[r2SCAN meta-GGA] Ge2NiPtTi2 (P-4m2), neutral V_{Ni}, 24-atom supercell: average nearest-neighbor outward relaxation at the defect site = -0.068 Å, largest displacement magnitude among host-lattice atoms = 0.158 Å
[r2SCAN meta-GGA] CuFe2Sc5 (Fmmm), neutral Sc_{Cu}, 32-atom supercell: average nearest-neighbor outward relaxation at the defect site = 0.151 Å, largest displacement magnitude among host-lattice atoms = 0.217 Å
[r2SCAN meta-GGA] AlGa6N7 (Cm), neutral V_{N} (site 2 of 7), 28-atom supercell: average nearest-neighbor outward relaxation at the defect site = -0.057 Å, largest displacement magnitude among host-lattice atoms = 0.086 Å
[r2SCAN meta-GGA] GeSi5 (Cc), neutral Si vacancy (site 2 of 5), 72-atom cell: average nearest-neighbor outward relaxation at the defect site = -0.147 Å, largest displacement magnitude among host-lattice atoms = 0.220 Å
[DFT (PBEsol)] Mg2Ga5 (I4/mmm), neutral Mg-on-Ga antisite (9-fold site), 28-atom cell: average nearest-neighbor outward relaxation at the defect site = 0.026 Å, largest displacement magnitude among host-lattice atoms = 0.269 Å
[r2SCAN meta-GGA] La3Si4Sr3 (C2), neutral V_{Sr} (12-fold site), 30-atom supercell: average nearest-neighbor outward relaxation at the defect site = -0.053 Å, largest displacement magnitude among host-lattice atoms = 0.235 Å
[r2SCAN meta-GGA] CuIr3La4 (Pmm2), neutral V_{Ir} (site 1 of 3), 32-atom supercell: average nearest-neighbor outward relaxation at the defect site = 0.082 Å, largest displacement magnitude among host-lattice atoms = 0.221 Å
[r2SCAN meta-GGA] Al3Nb12Sn (Pmmm), neutral Nb_{Al} (site 2 of 2), 32-atom supercell: average nearest-neighbor outward relaxation at the defect site = 0.041 Å, largest displacement magnitude among host-lattice atoms = 0.079 Å